DFT-r2SCAN gives the neutral Va_Sc defect in ScAsS (P4/nmm) (Sc-rich) a defect formation energy of 6.20 eV.

r2SCAN+U predicts that the neutral Va_O defect in La3U2O10 (Cm) (O-rich) has a defect formation energy of 1.57 eV.

DFT-r2SCAN gives the neutral Va_N defect in Zr7N8 (P-1) (N-rich) a defect formation energy of 3.68 eV.

r2SCANh predicts that the neutral Va_N defect in rock salt TiN (Fm-3m) (N-rich) has a defect formation energy of 3.04 eV.

DFT-r2SCAN predicts that the neutral Va_O defect in 6H-SrIrO3 (C2/c) (O-rich) has a defect formation energy of 2.80 eV.

DFT-r2SCAN predicts that the neutral Va_Si defect in BeAl2SiN4 (I-42m) (Si-rich) has a defect formation energy of 10.74 eV.

DFT-r2SCAN predicts that the neutral Va_Zn defect in MgZnSnO4 (Imma) (Zn-rich) has a defect formation energy of 7.27 eV.

r2SCAN+rVV10 gives the neutral Va_Te defect in La10Sb3Te3 (P-62m) (Te-rich) a defect formation energy of 5.04 eV.

DFT-r2SCAN predicts that the neutral Va_N defect in Y2InN (Cmcm) (N-rich) has a defect formation energy of 4.22 eV.

r2SCAN+U predicts that the neutral Va_Te defect in SrFeTeO6 (C2) (Te-rich) has a defect formation energy of 8.05 eV.

r2SCAN+rVV10 gives the neutral Va_Al defect in Sr3AlSb3 (Cmce) (Al-rich) a defect formation energy of 2.15 eV.

r2SCAN+rVV10 gives a neutral O vacancy in SrYO (C2/m) (O-rich) a defect formation energy of 6.78 eV.

DFT-r2SCAN gives the neutral Va_O defect in CaFe2O4-type BaDy2O4 (O-rich) a defect formation energy of 7.06 eV.

r2SCAN+U gives the neutral Va_V defect in Sc7V9O24 (P1) (V-rich) a defect formation energy of 3.89 eV.

DFT-r2SCAN predicts that the neutral Va_Zn defect in MgCdZn2Te4 (I-42m) (Zn-rich) has a defect formation energy of 2.99 eV.

DFT-r2SCAN predicts that the neutral Va_Mg defect in Mg6Ge2Si (Immm) (Mg-rich) has a defect formation energy of 1.68 eV.